Simulation summary

DFT-PBEsol run on polar orthorhombic (Pca21) HfO2 with Ca on 6.25% of the cation sites and Ta on 12.5% of the cation sites, stress-free, one quasi-random Hf26Ta4Ca2O64 cell (remark: not checked against measurements) finished: computed energy band gap (counting any defect levels) = 3.6 eV
rev-vdW-DF2 run on a bilayer of MoSiGeN4 (N-Si-N-Mo-N-Ge-N from the bottom) on WSi2N4 in AbBcBbA BcCaCcB stacking, sites lettered from the bottom, anions in capitals, strained to a common lattice (remark: not checked against measurements) finished: computed energy band gap = 1.2 eV
HSE06 on r²SCAN+rVV10 geometries run on polar Pca2₁ HfO2 containing Sc on 6.25% of cation sites together with compensating O-site vacancies on 1.56% of O sites, (001) film at -1% biaxial strain, one quasi-random Hf30Sc2O63 cell, uniform polarization reversal through the tetragonal structure finished: computed energy band gap (at the transition state) = 5.7 eV
DFT-r2SCAN run on tetragonal (P42/nmc) HfO2 co-doped with 6.25 at.% Y and 6.25 at.% Ta (cation basis), clamped to the polar phase's (001) plane at 0% biaxial strain, in its own lowest orientation, one quasi-random Hf28Y2Ta2O64 cell (remark: not checked against measurements; the tetragonal cell is distorted, and is tetragonal only on average) finished: computed energy band gap (counting any defect levels) = 4.4 eV
HSE06 on r²SCAN+rVV10 geometries run on antipolar orthorhombic (Pbca) HfO2 with Sr on 3.12% of the cation sites and compensating vacancies on 1.56% of the O sites, clamped to the polar phase's (001) plane at +2% biaxial strain, in its own lowest orientation, one quasi-random Hf31SrO63 cell (remark: not checked against measurements) finished: computed energy band gap (counting any defect levels) = 5.8 eV
DFT-HSE06 run on tetragonal (P42/nmc) ZrO2 co-doped with 6.25 at.% Mg and 6.25 at.% Mo (cation basis), stress-free, one quasi-random Zr28Mg2Mo2O64 cell (remark: not checked against measurements; the tetragonal cell is distorted, and is tetragonal only on average) finished: computed energy band gap (counting any defect levels) = 3.9 eV
HSE06 on r²SCAN+rVV10 geometries run on Sc-doped tetragonal (P42/nmc) ZrO2 with Sc on 12.5% of cation sites and compensating vacancies on 3.12% of O sites, clamped to the polar phase's (111) plane at +2% biaxial strain, in its own lowest orientation, one quasi-random Zr28Sc4O62 cell (remark: not checked against measurements; the tetragonal cell is distorted, and is tetragonal only on average) finished: computed energy band gap (counting any defect levels) = 5.5 eV
DFT-PBEsol run on HfO2:In (6.25 cat%) in the monoclinic P21/c phase with compensating V_O on 1.56% of sites, clamped to the polar phase's (001) plane at -2% biaxial strain, in its own lowest orientation, one quasi-random Hf30In2O63 cell (remark: not checked against measurements) finished: computed energy band gap (counting any defect levels) = 3.4 eV
HSE06 on r²SCAN+rVV10 geometries run on polar Pca2₁ HfO2 containing La on 12.5% of cation sites together with compensating O-site vacancies on 3.12% of O sites, clamped to the polar phase's (111) plane at 0% biaxial strain, in its own lowest orientation, one quasi-random Hf28La4O62 cell (remark: not checked against measurements) finished: computed energy band gap (counting any defect levels) = 5.6 eV
r²SCAN+rVV10 run on ZrO2:Pr (18.8 cat%) in the monoclinic P21/c phase with compensating V_O on 4.69% of sites, stress-free, one quasi-random Zr26Pr6O61 cell (remark: not checked against measurements; 4f levels left out) finished: computed energy band gap (counting any defect levels) = 4.2 eV
HSE06 on r²SCAN+rVV10 geometries run on polar orthorhombic (Pca21) ZrO2 with La on 12.5% of the cation sites and W on 6.25% of the cation sites, stress-free, one quasi-random Zr26La4W2O64 cell (remark: not checked against measurements) finished: computed energy band gap (counting any defect levels) = 3.9 eV
HSE06 on r²SCAN+rVV10 geometries run on layered hexagonal (held flat) AlN with Sr on 8.33% of the cation sites and Si on 8.33% of the cation sites, stress-free, one quasi-random Al40Sr4Si4N48 cell (remark: this method missed its lab check) finished: computed energy band gap (counting any defect levels) = 3.9 eV
DFT (LDA) run on antipolar orthorhombic (Pbca) ZrO2 with Sn on 6.25% of the cation sites, clamped to the polar phase's (001) plane at +2% biaxial strain, in its own lowest orientation, one quasi-random Zr30Sn2O64 cell (remark: not checked against measurements) finished: computed energy band gap (counting any defect levels) = 3.5 eV
DD-PBE0 on r²SCAN+rVV10 geometries run on perovskite SrZrO3 with 1 Zn for Sr in 8 formula units, stress-free, space group Pm (remark: not checked against measurements) finished: computed energy band gap = 5.8 eV
HSE06 on r²SCAN+rVV10 geometries run on polar o-ZrO2 co-doped on the cation sublattice with Ca (6.25%) and Nb (12.5%), stress-free, one quasi-random Zr26Nb4Ca2O64 cell (remark: not checked against measurements) finished: computed energy band gap (counting any defect levels) = 4.6 eV
HSE06 on r²SCAN+rVV10 geometries run on perovskite SrZrO3 with 1 Al for Zr and 1 Nb for Zr in 8 formula units, lowest arrangement found, stress-free, space group P-1 (remark: not checked against measurements) finished: computed energy band gap = 4.3 eV
HSE06 on r²SCAN+rVV10 geometries run on wurtzite AlN with Sr on 4.17% of the cation sites and Ge on 4.17% of the cation sites, stress-free, one quasi-random Al44Sr2Ge2N48 cell, lowest unconstrained path found for polarization reversal in 48 formula units finished: computed energy band gap (at the transition state) = 4.1 eV
HSE06 on r²SCAN+rVV10 geometries run on polar Pca2₁ HfO2 containing Al on 12.5% of cation sites together with compensating O-site vacancies on 3.12% of O sites, (001) film at 0% biaxial strain, one quasi-random Hf28Al4O62 cell, uniform polarization reversal with oxygen crossing the cation planes, through Pbcm (remark: a more distorted form of the stress-free polar phase is lower) finished: computed energy band gap (at the transition state) = 5.0 eV
HSE06 on r²SCAN+rVV10 geometries run on P42/nmc tetragonal Hf0.5Zr0.5O2:(Sc,Cl), Sc on 6.25% of cation sites, Cl on 3.12% of anion sites, stress-free, one quasi-random Hf15Zr15Sc2O62Cl2 cell (remark: not checked against measurements; the tetragonal cell is distorted, and is tetragonal only on average) finished: computed energy band gap (counting any defect levels) = 5.3 eV
optB86b-vdW run on bilayer of α-In2Se3-type Ga2Te3 (fourfold side down) on α-In2Se3-type Ga2Te3 (fourfold side up) in AcBbA CbBaC stacking, sites lettered from the bottom, anions in capitals (remark: not checked against measurements; rough, as the gap is nearly or fully closed; a layer's own planes slip at some shifts, so it may keep its form only by symmetry) finished: computed energy band gap = 0.1 eV
DFT (LDA) run on tetragonal (P42/nmc) HfO2 co-doped with 6.25 at.% Y and 3.12 at.% Mo (cation basis), stress-free, one quasi-random Hf29Y2MoO64 cell (remark: not checked against measurements; the tetragonal cell has distorted in this method) finished: computed energy band gap (counting any defect levels) = 2.2 eV
HSE06 on r²SCAN+rVV10 geometries run on polar o-Hf0.5Zr0.5O2 co-doped on the cation sublattice with Sr (6.25%) and Nb (12.5%), stress-free, one quasi-random Hf13Zr13Nb4Sr2O64 cell, lowest unconstrained path found for polarization reversal in 32 formula units finished: computed energy band gap (at the transition state) = 4.6 eV
HSE06 on r²SCAN+rVV10 geometries run on BaTiO3 perovskite (2 Nd_Ba + 1 Ba vacancy per 8 f.u.), lowest arrangement found, stress-free, space group P4mm (remark: not checked against measurements; 4f levels left out) finished: computed energy band gap = 3.5 eV
DFT (LDA) run on scandium-doped wurtzite Zn0.67Mg0.33O (8.33% of the cation sites) with 4.17% compensating cation vacancies, stress-free, one quasi-random Zn26Mg16Sc4O48 cell (remark: the same calculation in HSE06 missed its lab check) finished: computed energy band gap (counting any defect levels) = 1.7 eV